Computed values

We ran RPBE//r²SCAN+rVV10 on the removal of one surface atom as IrCl3(g) on initially bare Ir(111), after adsorbing 11.8 Cl per nm² (0.76 nm² cell) (remark: not checked against measurements; a rebuilt layer, which a real surface needn't reach; an upper bound) and found that its energy cost of removal at the easiest site found, with any ligands abstracted from the surface is 0.81 eV.

We ran RPBE//r²SCAN+rVV10 on the removal of one surface atom as AlBr3(g) on AlN(0001) with a mixed termination of 75% Al–NH$_{2}$ and 25% Al–NH$_{3}$, after Br replaces 6.0 × 10¹⁴ NH$_{2}$ per cm² (simulation cell with a 1.00 nm² cross-section parallel to the surface) (remark: not checked against measurements; a rebuilt layer, which a real surface needn't reach; an upper bound; the polar slab has an unscreened field) and found that its energy cost of removal at the easiest site found, with any ligands abstracted from the surface is 1.25 eV.

When the removal of one surface atom as W(g) on Cl-covered W(110) at a coverage of 4.7 Cl atoms/nm², starting from the clean surface (simulation cell with a 0.85 nm² cross-section parallel to the surface) is calculated with rev-vdW-DF2//r²SCAN+rVV10 (remark: not checked against measurements; an upper bound), the energy cost of removal at the easiest site found, with any ligands abstracted from the surface is 9.70 eV.

We ran r²SCAN+rVV10 on the removal of one surface atom as AlF3(g) on restructured a-Al$_{2}$O$_{3}$ with F after substituting 2 F for each of 2.7 O atoms per nm² (simulation cell with a 1.11 nm² cross-section parallel to the surface) (remark: not checked against measurements; an upper bound; one patch of a glass that a learned potential made) and found that its energy cost of removal at the easiest site found, with any ligands abstracted from the surface is 2.98 eV.

When the removal of one surface atom as SiCl(g) on Si$_{0.5}$Ge$_{0.5}$(100)-(2×1):Cl surface (one Cl on each dimer atom) with 19.6 O per nm² then adsorbed (simulation cell with a 1.23 nm² cross-section parallel to the surface) is calculated with rev-vdW-DF2//r²SCAN+rVV10 (remark: not checked against measurements; a rebuilt layer, which a real surface needn't reach; an upper bound; one random arrangement of the alloy), the energy cost of removal at the easiest site found, with any ligands abstracted from the surface is 12.24 eV.

When the removal of one surface atom as TiO(g) on TiN (100) surface, bare before adsorption, with 1.4 × 10¹⁴ O atoms/cm² adsorbed (simulation cell with a 0.71 nm² cross-section parallel to the surface) is calculated with RPBE//r²SCAN+rVV10 (remark: not checked against measurements; a rebuilt layer, which a real surface needn't reach; an upper bound), the energy cost of removal at the easiest site found, with any ligands abstracted from the surface is 6.21 eV.

When the removal of one surface atom as InCl3(g) on initially clean amorphous InGaZnO$_{4}$ with 6.0 O atoms per nm² each replaced by 2 Cl (simulation cell with a 1.16 nm² cross-section parallel to the surface) is calculated with RPBE//r²SCAN+rVV10 (remark: not checked against measurements; a rebuilt layer, which a real surface needn't reach; an upper bound; one patch of a glass that a learned potential made), the energy cost of removal at the easiest site found, with any ligands abstracted from the surface is -0.03 eV.

We ran rev-vdW-DF2//r²SCAN+rVV10 on the removal of one surface atom as HfBr4(g) on bare m-HfO$_{2}$(001) + 5.7 HBr(ads)/nm² in a rearranged geometry (simulation cell with a 1.05 nm² cross-section parallel to the surface) (remark: not checked against measurements; a rebuilt layer, which a real surface needn't reach; an upper bound) and found that its energy cost of removal at the easiest site found, with any ligands abstracted from the surface is 3.32 eV.

We ran RPBE//r²SCAN+rVV10 on the removal of one surface atom as CuH(g) on initially bare Cu(100), after adsorbing 1.0 H per nm² (1.01 nm² cell) (remark: not checked against measurements; an upper bound) and found that its energy cost of removal at the easiest site found, with any ligands abstracted from the surface is 2.92 eV.

We ran HSE06//r²SCAN+rVV10 on the removal of one surface atom as GeBr2(g) on initially clean Ge(100)-p(2×2) with buckled dimers after adsorption of 9.4 Br atoms per nm² (simulation cell with a 1.28 nm² cross-section parallel to the surface) (remark: not checked against measurements; a rebuilt layer, which a real surface needn't reach; an upper bound) and found that its energy cost of removal at the easiest site found, with any ligands abstracted from the surface is 0.39 eV.

When the removal of one surface atom as H2O(g) on α-cristobalite SiO2(101) with 4.9 single silanols per nm², after adsorbing 0.6 HCl per nm² (1.63 nm² cell) is calculated with HSE06//r²SCAN+rVV10 (remark: not checked against measurements; an upper bound), the energy cost of removal at the easiest site found, with any ligands abstracted from the surface is 0.52 eV.

We ran r²SCAN+rVV10 on the removal of one surface atom as SiO(g) on 4H-SiC(0001), with one H on each top Si atom, after adsorbing 24.4 O per nm² (0.98 nm² cell) (remark: not checked against measurements; a rebuilt layer, which a real surface needn't reach; an upper bound; on the hexagonally stacked one of this polytype's two terraces) and found that its energy cost of removal at the easiest site found, with any ligands abstracted from the surface is 9.04 eV.